Simulation summary

amorphous InGaZnO$_{4}$ cooled from the melt at 3 K/ps, Ga atom (neighbours O at 1.91, 1.92, 2.01 and 2.03 Å; H at 1.61 Å; nearest metal Ga at 2.93 Å; 1.61 Å from the defect) at an O vacancy holding two H (charge +2; as one H on metal and a hydroxyl; the missing O was bonded to 3 Ga; nearest metals Ga at 1.6 Å, Ga at 2.1 Å, Ga at 2.7 Å, Ga at 2.9 Å and In at 3.4 Å)
functional: HSE06 ΔSCF on r2SCAN geometries
remark: not checked against measurements; a learned potential made the glass; includes a lasting rearrangement of the glass; without the cell's charged background, about 0.2 eV higher per unit of positive charge
core-level Ga 2p binding-energy shift (relative to its element's mean in the defect-free film): 0.11 eV

amorphous Ga$_{2}$O$_{3}$ (a-Ga$_{2}$O$_{3}$), Ga atom (neighbours O at 1.82, 1.89, 1.90, 2.04 and 2.16 Å; nearest metal Ga at 3.03 Å; 2.69 Å from the defect) at interstitial H (charge +1; as a hydroxyl; nearest metals Ga at 2.4 Å, Ga at 2.5 Å, Ga at 2.7 Å, Ga at 3.1 Å and Ga at 3.3 Å)
functional: HSE06 ΔSCF on r2SCAN geometries
remark: not checked against measurements; a learned potential made the glass; includes a lasting rearrangement of the glass; without the cell's charged background, about 0.2 eV higher per unit of positive charge
core-level Ga 2p binding-energy shift (relative to its element's mean in the defect-free film): -0.16 eV